First-principles data

[r2SCAN] Cu3RuO6 (space group R-3): compression modulus = 172 GPa
[r2SCAN] Pa2PbC (space group P4/nmm): compression modulus = 80 GPa
[r2SCAN] HBO2 (metaboric acid) (space group Pna21): compression modulus = 76 GPa
[r2SCAN+rVV10] Zn3AsP (space group I41/acd): compression modulus = 70 GPa
[r2SCAN+rVV10] ZnSe (space group Amm2): compression modulus = 55 GPa [observed: ZnSe (F-43m): bulk modulus = 64 GPa]
[PBEsol] LiBeSi (space group P63/mmc): compression modulus = 70 GPa
[r2SCAN+U+rVV10] NiO2 (nickel dioxide) (space group C2/m): compression modulus = 203 GPa
[r2SCAN] Ag3Cu3Ta2Te8 (space group R3m): compression modulus = 26 GPa